DFT results

Compound  Space group  System  Method  Result
Ru3Ir4Co  Amm2  +3% uniaxial strain along [100], other dimensions held  MACE-MPA-0 (machine-learned potential)  E_strain 20.60 meV atom⁻¹; uniaxial normal stress (compression negative) 15.32 GPa
CsCl-type SrO  -  -  SCAN  directional harmonic mean hole mass ⟨1/m_h*⟩⁻¹ 0.788 mₑ